DFT results

compound, space group, theory, remark, result
MoSeTe, R3m, PBE+D3(BJ), -, directional harmonic mean hole mass ⟨1/m_h*⟩⁻¹ 1.054 mₑ; G_H 39.67 GPa; Hill Young's modulus E_H 95.37 GPa; elastic stiffness constant C11 159.4 GPa; elastic stiffness constant C12 36.21 GPa
Al2Ga2InScN6, Cm, r²SCAN, -, "directional harmonic mean hole mass ⟨1/m_h*⟩⁻¹ 1.461 mₑ; E_mix (ref. ScGa3Al2N6 and ScIn3Al2N6, both Cm) 20.74 meV atom⁻¹"
CdZn5Mg2O8, P1, AM05, -, directional harmonic mean hole mass ⟨1/m_h*⟩⁻¹ 0.705 mₑ
K2PO3F, Pnma, PBEsol, doubtful, directional harmonic mean hole mass ⟨1/m_h*⟩⁻¹ 3.537 mₑ